Compound; Symmetry; Case; Theory; Cell length c [Å]; Theoretical density [g/cm3]; avg. NN distance rNN [Å]; Shortest center-to-vertex distance in the Br coordination polyhedron [Å]; Longest Br bond length in the first coordination shell [Å]; Average strain perpendicular to the loading direction [%]
CsPbClBr2; P4/mmm; -4.5% uniaxial strain along [100]; DFT (PBE); 12.11; 4.423; 3.122; 2.806; 3.048; 0.665